- MnNiIrPt (space group Pmmm, #47): GGA-PBEsol E_f -0.16 eV per atom
- ordered Hg0.25Zn0.75Se0.5Te0.5 (space group P3m1, #156): SevenNet-0+D3(BJ) (machine-learned potential) compression modulus 51 GPa